Simulation summary

crystal & system & method & remark & result \\
\hline
TiN(111), with a full layer of O in the places of the next N, and H on one O in three, carrying the product of O-H* + Ru(EtCp)(NC4H4) → O-Ru(EtCp)* + pyrrole & reaction Ru(EtCp)* + H2 → RuH(EtCp)* + H* (with that H on an atom that held the fragment), 0.93 nm² supercell, gas pressure 10 Pa & transition-state theory on r²SCAN+rVV10 & not checked against measurements; the precursor's own reaction is doubtful & activation energy of the reaction from the adsorbed state, from the local Arrhenius slope at 250 °C 0.64 eV; log10 of the prefactor of the reaction from the adsorbed state in s⁻¹ at 250 °C 11.4; log k (base 10, k in s⁻¹) for the surface reaction from the adsorbed state at 250 °C 5.3; log k$_{b}$ (base 10, backward reaction, s⁻¹) at 250 °C 12.7; log₁₀ of the forward reaction rate per surface site (s⁻¹) at 250 °C, back reaction ignored -2.5 \\
amorphous HfO$_{2}$ with 6.7 OH/nm² & reaction [C4H9S]* + ZrCp(NMe2)3 → NMe2* + [C4H9S]Zr(C5H5)(NMe2)2 (ZrCp(NMe2)3 = (cyclopentadienyl)tris(dimethylamido)zirconium) at a full inhibitor layer of butanethiol (bound by BuSH + OH* → C4H9S* + H2O; 3.3 per nm²), 1.19 nm² supercell, gas pressure 10 Pa & transition-state theory on ωB97M-V//r²SCAN+rVV10 & not checked against measurements; from a constrained structure, not a true saddle; one patch of a glass that a learned potential made; with estimated vibrations & activation energy of the reaction from the adsorbed state, from the local Arrhenius slope at 250 °C 1.11 eV; log k (base 10, k in s⁻¹) for the surface reaction from the adsorbed state at 250 °C -1.0; log k$_{b}$ (base 10, backward reaction, s⁻¹) at 250 °C 5.6; log10 of the reaction probability at 250 °C -11.5 \\
clean Ru(0001) & reaction RuO4 → RuO3* + O* at a full inhibitor layer of butanethiol (bound by BuSH → C4H9S* + ½ H2; 5.7 per nm²), 1.57 nm² supercell, gas pressure 10 Pa & transition-state theory on rev-vdW-DF2//r²SCAN+rVV10 & not checked against measurements; each molecule is taken to wait as the bound ion; from a constrained structure, not a true saddle; the adsorbed precursor is ionized, so this holds only at about one per cell; the inhibitors move aside, over an unknown barrier; the rate leaves out the wait in a deeper state, so may be far too fast; the top may be a constrained point on the way into the layer; with estimated vibrations & activation energy of the reaction from the adsorbed state, from the local Arrhenius slope at 250 °C 1.55 eV \\
α-cristobalite SiO$_{2}$(101) slab terminated by single silanols at a coverage of 4.9 nm⁻² & reaction O-H* + HfCp(NMe2)3 → O-Hf(C5H5)(NMe2)2* + HNMe2 (HfCp(NMe2)3 = (cyclopentadienyl)tris(dimethylamido)hafnium), 1.63 nm² supercell, gas pressure 10 Pa & transition-state theory on HSE06-D3(BJ)//r²SCAN+rVV10 & r2SCAN+rVV10 missed its lab check on sticking probabilities; a lower path may exist & activation energy of the reaction from the adsorbed state, from the local Arrhenius slope at 250 °C 0.06 eV; log k (base 10, k in s⁻¹) for the surface reaction from the adsorbed state at 250 °C 12.2; log k$_{b}$ (base 10, backward reaction, s⁻¹) at 250 °C 5.0; log10 of the reaction probability at 250 °C 0.0 \\